Computed values

At the a learned potential, on slabs that it relaxed and DFT didn't level, tetragonal Ti4MoB2HSe [No. 140] (face: (0 0 1)) shows a mean surface energy of the equilibrium shape, from slabs that a learned potential relaxed and DFT didn't of 2.40 J/m², a share of the equilibrium shape on its main form of face, from slabs that a learned potential relaxed and DFT didn't of 29 %, a flatness of the equilibrium shape, from slabs that a learned potential relaxed and DFT didn't of 1.57, an elongation of the equilibrium shape, from slabs that a learned potential relaxed and DFT didn't of 1, a sphericity of the equilibrium shape, from slabs that a learned potential relaxed and DFT didn't of 0.94 and a share of the equilibrium shape on {001}, from slabs that a learned potential relaxed and DFT didn't of 29 %.
At the a learned potential, on slabs that it relaxed and DFT didn't level, monoclinic KSc21Te32 [No. 10] shows a mean surface energy of the equilibrium shape, from slabs that a learned potential relaxed and DFT didn't of 0.26 J/m², a share of the equilibrium shape on its main form of face, from slabs that a learned potential relaxed and DFT didn't of 71 %, a flatness of the equilibrium shape, from slabs that a learned potential relaxed and DFT didn't of 4.73, an elongation of the equilibrium shape, from slabs that a learned potential relaxed and DFT didn't of 1.09 and a sphericity of the equilibrium shape, from slabs that a learned potential relaxed and DFT didn't of 0.61.
At the a learned potential, on slabs that it relaxed and DFT didn't level, cubic La4Ni3 [No. 220] (face: (1 0 0)) shows a mean surface energy of the equilibrium shape, from slabs that a learned potential relaxed and DFT didn't of 1.05 J/m², a share of the equilibrium shape on its main form of face, from slabs that a learned potential relaxed and DFT didn't of 34 %, a flatness of the equilibrium shape, from slabs that a learned potential relaxed and DFT didn't of 1, an elongation of the equilibrium shape, from slabs that a learned potential relaxed and DFT didn't of 1, a sphericity of the equilibrium shape, from slabs that a learned potential relaxed and DFT didn't of 0.99 and a share of the equilibrium shape on {100}, from slabs that a learned potential relaxed and DFT didn't of 4 %.
At the a learned potential, on slabs that it relaxed and DFT didn't level, tetragonal NbCo4P2 [No. 136] shows a mean surface energy of the equilibrium shape, from slabs that a learned potential relaxed and DFT didn't of 2.43 J/m², a share of the equilibrium shape on its main form of face, from slabs that a learned potential relaxed and DFT didn't of 51 %, a flatness of the equilibrium shape, from slabs that a learned potential relaxed and DFT didn't of 1.01, an elongation of the equilibrium shape, from slabs that a learned potential relaxed and DFT didn't of 1 and a sphericity of the equilibrium shape, from slabs that a learned potential relaxed and DFT didn't of 0.96.